Computed values

Crystal & Symmetry & Method & Result \\
\hline
Ti2TaWN2 & P4mm & DFT-PBEsol & elastic tensor component C$_{33}$ 288.8 GPa; elastic tensor component C$_{44}$ 99.92 GPa \\
InTl$_3$Cs$_4$I$_8$ & P-3m1 & DFT-PBE & elastic tensor component C$_{33}$ 19.93 GPa; elastic tensor component C$_{44}$ 7.89 GPa; highest Gamma-point phonon wavenumber of the calculated cell 70.48 1/cm; ν$_H$ 0.338; v$_L$ (polycrystal) 1.978 km/s; v$_t$ (polycrystal) 0.978 km/s \\
WMoAl10 & P312 & DFT-PBE & elastic tensor component C$_{33}$ 278.1 GPa; elastic tensor component C$_{44}$ 104.8 GPa; ν$_H$ 0.187 \\
HfTi$_2$CN$_2$ & I4/mmm & DFT-PBEsol & elastic tensor component C$_{33}$ 651.8 GPa; elastic tensor component C$_{44}$ 177.1 GPa; ν$_H$ 0.210; v$_L$ (polycrystal) 8.010 km/s; v$_t$ (polycrystal) 4.850 km/s; θ$_D$^el 732.1 K \\